Simulation summary

Mg3Zn4O7 (R3m), +1% biaxial strain in the (0001) plane
functional: GGA-PBEsol
minimum optical phonon frequency ω_min at the Γ point (imaginary modes negative): 46.98 cm-1

TiSiO4 (I-4, no. 82)
functional: rigid-ion Morse (force field)
minimum optical phonon frequency ω_min at the Γ point (imaginary modes negative): 80.72 cm-1

Ti6Cd2Cu (Fmmm), +2.25% uniaxial strain along [010], other dimensions held
functional: PET-MAD-S 1.6 (machine-learned potential)
minimum optical phonon frequency ω_min at the Γ point (imaginary modes negative): 69.67 cm-1

MgCu2SnTe3Se (Cm)
functional: PET-OMat-S (machine-learned potential)
minimum optical phonon frequency ω_min at the Γ point (imaginary modes negative): 46.09 cm-1

Ge2Si (I4/mcm)
functional: SevenNet-l3i5 (machine-learned potential)
minimum optical phonon frequency ω_min at the Γ point (imaginary modes negative): -104.3 cm-1

V2Co3Ni (Cmmm, no. 65), at 5 GPa
functional: r²SCAN
minimum optical phonon frequency ω_min at the Γ point (imaginary modes negative): 152.3 cm-1

NiAlSb (F-43m, no. 216)
functional: SevenNet-l3i5 (machine-learned potential)
minimum optical phonon frequency ω_min at the Γ point (imaginary modes negative): 178.7 cm-1

Ga7NSb6 (I-4m2, no. 119)
functional: PET-OMAD-S (machine-learned potential)
minimum optical phonon frequency ω_min at the Γ point (imaginary modes negative): -77.42 cm-1

CaCdAsH (P63mc, no. 186), +1.5% uniaxial strain along [11-20]
functional: GGA-PBEsol
minimum optical phonon frequency ω_min at the Γ point (imaginary modes negative): 59.65 cm-1

In2SSe2 (Imm2, no. 44)
functional: PET-OMat-S (machine-learned potential)
minimum optical phonon frequency ω_min at the Γ point (imaginary modes negative): 56.17 cm-1
average lattice thermal conductivity at 300 K: 2.435 W m-1 K-1
direction-averaged lattice contribution to the thermal conductivity at 300 K with every element isotopically pure: 2.461 W m-1 K-1

MgTiO3 (Pnma, no. 62), on the lattice of MgSiO3
functional: r²SCAN
minimum optical phonon frequency ω_min at the Γ point (imaginary modes negative): -113.5 cm-1

SnSe2 (Pa-3)
functional: HISS
minimum optical phonon frequency ω_min at the Γ point (imaginary modes negative): -68.89 cm-1